Computed values

## Ba2CuZn4Ga3 (P-4m2)
r²SCAN results
plasma frequency: 4.17 eV
Fermi velocity vF (rms): 6.01 ×10⁵ m/s
electrical resistivity times electron MFP: 18.0 ×10⁻¹⁶ Ω m²
minimum plasma energy ħω_p: 3.07 eV
maximum Drude plasma frequency: 4.63 eV
ρ × λ (best axis): 14.6 ×10⁻¹⁶ Ω m²

## BaPt5 (P6/mmm)
r²SCAN results
plasma frequency: 4.28 eV
Fermi velocity vF (rms): 5.14 ×10⁵ m/s
electrical resistivity times electron MFP: 14.8 ×10⁻¹⁶ Ω m²
minimum plasma energy ħω_p: 4.01 eV
maximum Drude plasma frequency: 4.78 eV
ρ × λ (best axis): 11.6 ×10⁻¹⁶ Ω m²

## ZrTi2NiPd3As4 (Pm)
r²SCAN results
plasma frequency: 0.87 eV
Fermi velocity vF (rms): 1.84 ×10⁵ m/s
electrical resistivity times electron MFP: 133 ×10⁻¹⁶ Ω m²
minimum plasma energy ħω_p: 0.61 eV
maximum Drude plasma frequency: 1.00 eV
ρ × λ (best axis): 99.8 ×10⁻¹⁶ Ω m²

## CoFe2Se4 (C2/m)
r²SCAN results
plasma frequency: 1.69 eV
Fermi velocity vF (rms): 2.58 ×10⁵ m/s
electrical resistivity times electron MFP: 48.2 ×10⁻¹⁶ Ω m²
minimum plasma energy ħω_p: 0.81 eV
maximum Drude plasma frequency: 2.03 eV
ρ × λ (best axis): 35.5 ×10⁻¹⁶ Ω m²

## Eu2Au3Al4Si2 (Cmmm)
r²SCAN results
plasma frequency: 3.54 eV
Fermi velocity vF (rms): 4.39 ×10⁵ m/s
electrical resistivity times electron MFP: 18.7 ×10⁻¹⁶ Ω m²
minimum plasma energy ħω_p: 2.70 eV
maximum Drude plasma frequency: 4.03 eV
ρ × λ (best axis): 14.9 ×10⁻¹⁶ Ω m²

## FrAuGa (Cmce)
r²SCAN results
plasma frequency: 0.75 eV
Fermi velocity vF (rms): 4.55 ×10⁵ m/s
electrical resistivity times electron MFP: 405 ×10⁻¹⁶ Ω m²
minimum plasma energy ħω_p: 0.74 eV
maximum Drude plasma frequency: 0.77 eV
ρ × λ (best axis): 352 ×10⁻¹⁶ Ω m²

## Pd2AuAl2 (Cmc21)
r²SCAN results
plasma frequency: 5.58 eV
Fermi velocity vF (rms): 7.60 ×10⁵ m/s
electrical resistivity times electron MFP: 12.7 ×10⁻¹⁶ Ω m²
minimum plasma energy ħω_p: 4.74 eV
maximum Drude plasma frequency: 6.26 eV
ρ × λ (best axis): 10.6 ×10⁻¹⁶ Ω m²

## TaPd8Zn2 (C2/m)
r²SCAN results
plasma frequency: 3.35 eV
Fermi velocity vF (rms): 3.44 ×10⁵ m/s
electrical resistivity times electron MFP: 17.5 ×10⁻¹⁶ Ω m²
minimum plasma energy ħω_p: 2.81 eV
maximum Drude plasma frequency: 3.75 eV
ρ × λ (best axis): 15.9 ×10⁻¹⁶ Ω m²

## Y2Co3Ga4 (Fmmm)
r²SCAN results
plasma frequency: 3.74 eV
Fermi velocity vF (rms): 4.10 ×10⁵ m/s
electrical resistivity times electron MFP: 16.5 ×10⁻¹⁶ Ω m²
minimum plasma energy ħω_p: 3.59 eV
maximum Drude plasma frequency: 3.96 eV
ρ × λ (best axis): 14.4 ×10⁻¹⁶ Ω m²

## WMoFeB2 (Imm2)
r²SCAN results
plasma frequency: 3.24 eV
Fermi velocity vF (rms): 3.34 ×10⁵ m/s
electrical resistivity times electron MFP: 16.8 ×10⁻¹⁶ Ω m²
minimum plasma energy ħω_p: 2.94 eV
maximum Drude plasma frequency: 3.48 eV
ρ × λ (best axis): 14.7 ×10⁻¹⁶ Ω m²

## CaMgAu2Al (I-4m2)
r²SCAN results
plasma frequency: 5.83 eV
Fermi velocity vF (rms): 7.52 ×10⁵ m/s
electrical resistivity times electron MFP: 11.7 ×10⁻¹⁶ Ω m²
minimum plasma energy ħω_p: 5.30 eV
maximum Drude plasma frequency: 6.08 eV
ρ × λ (best axis): 10.3 ×10⁻¹⁶ Ω m²

## ScNiZn11 (C2/m)
r²SCAN results
plasma frequency: 5.04 eV
Fermi velocity vF (rms): 5.99 ×10⁵ m/s
electrical resistivity times electron MFP: 12.5 ×10⁻¹⁶ Ω m²
minimum plasma energy ħω_p: 4.82 eV
maximum Drude plasma frequency: 5.40 eV
ρ × λ (best axis): 11.5 ×10⁻¹⁶ Ω m²

## AuCdSb (F-43m)
r²SCAN results
plasma frequency: 4.77 eV
Fermi velocity vF (rms): 9.28 ×10⁵ m/s
electrical resistivity times electron MFP: 20.5 ×10⁻¹⁶ Ω m²

## Zr3Rh2Au (P4/mmm)
r²SCAN results
plasma frequency: 5.11 eV
Fermi velocity vF (rms): 4.50 ×10⁵ m/s
electrical resistivity times electron MFP: 9.01 ×10⁻¹⁶ Ω m²
minimum plasma energy ħω_p: 2.80 eV
maximum Drude plasma frequency: 5.94 eV
ρ × λ (best axis): 6.80 ×10⁻¹⁶ Ω m²

## SrSn (Cmcm)
r²SCAN results
plasma frequency: 2.53 eV
Fermi velocity vF (rms): 4.93 ×10⁵ m/s
electrical resistivity times electron MFP: 40.4 ×10⁻¹⁶ Ω m²
minimum plasma energy ħω_p: 1.73 eV
maximum Drude plasma frequency: 3.06 eV
ρ × λ (best axis): 28.2 ×10⁻¹⁶ Ω m²

## Pd6BiSb (P4/mmm)
r²SCAN results
plasma frequency: 4.32 eV
Fermi velocity vF (rms): 3.60 ×10⁵ m/s
electrical resistivity times electron MFP: 11.3 ×10⁻¹⁶ Ω m²
minimum plasma energy ħω_p: 3.99 eV
maximum Drude plasma frequency: 4.48 eV
ρ × λ (best axis): 10.7 ×10⁻¹⁶ Ω m²